{"compound": "ZrCl3", "space_group": "P63/mcm", "system": "+1% biaxial strain in the (11-20) plane", "method": "PBE+D3(BJ)", "strain energy [meV per atom]": 0.833, "average in-plane stress (tensile positive) [GPa]": 0.593}
{"compound": "trigonal GaAlPAs", "space_group": "P3m1, #156", "system": "under biaxial strain of +1% in the (0001) plane", "method": "GFN1-xTB (tight binding)", "strain energy [meV per atom]": 1.940, "average in-plane stress (tensile positive) [GPa]": 1.366}
{"compound": "trigonal MgZnO2", "space_group": "P3m1, #156", "system": "under biaxial strain of +3% in the (0001) plane", "method": "LDA", "strain energy [meV per atom]": 11.16, "average in-plane stress (tensile positive) [GPa]": 4.553}
{"compound": "trigonal YLuO3", "space_group": "P3m1, #156", "system": "+1.6% axial strain in the [0001] direction", "method": "r2SCAN", "strain energy [meV per atom]": 1.350, "uniaxial stress (tension positive) [GPa]": 2.236}
{"compound": "Hf3ZrSe8", "system": "sheet, +0.75% biaxial strain in its plane", "method": "PBE", "strain energy [meV per atom]": 1.084, "mean in-plane 2D stress (positive = tensile) [N/m]": 0.595}
{"compound": "trigonal HfZrNbN3", "space_group": "P3m1, #156", "system": "under biaxial strain of +0.8% in the (0001) plane", "method": "PET-OMat-S (machine-learned potential)", "strain energy [meV per atom]": 1.609, "average in-plane stress (tensile positive) [GPa]": 2.824}
{"compound": "fluorite-type CoSi2", "system": "-4.5% biaxial strain in (001), no Poisson relaxation", "method": "PET-OMat-S (machine-learned potential)", "strain energy [meV per atom]": 75.64, "average in-plane stress (tensile positive) [GPa]": -21.84}
{"compound": "beta-InSe", "space_group": "P63/mmc", "system": "-0.8% biaxial strain in the (0001) plane", "method": "MACE-MPA-0+D3(BJ) (machine-learned potential)", "strain energy [meV per atom]": 1.071, "average in-plane stress (tensile positive) [GPa]": -0.722}
{"compound": "W4Se7Te", "space_group": "P3m1", "system": "+2% biaxial strain in the (0001) plane", "method": "PET-OMAD-S+D3(BJ) (machine-learned potential)", "strain energy [meV per atom]": 11.06, "average in-plane stress (tensile positive) [GPa]": 4.502}
{"compound": "trigonal Zn2SSe", "space_group": "P3m1, #156", "system": "under biaxial strain of +2% in the (0001) plane", "method": "LDA", "strain energy [meV per atom]": 7.073, "average in-plane stress (tensile positive) [GPa]": 2.679}
{"compound": "tetragonal HfZr2N3", "space_group": "I4/mmm, #139", "system": "uniaxial strain ∥ [001]: +1.6%, transverse dimensions constant", "method": "SevenNet-0 (machine-learned potential)", "strain energy [meV per atom]": 4.136, "uniaxial stress (tension positive) [GPa]": 6.660}
{"compound": "monoclinic AlB3N4", "space_group": "Pm, #6", "system": "-1% axial strain in the [100] direction", "method": "GFN1-xTB (tight binding)", "strain energy [meV per atom]": 0.934, "uniaxial stress (tension positive) [GPa]": -3.700}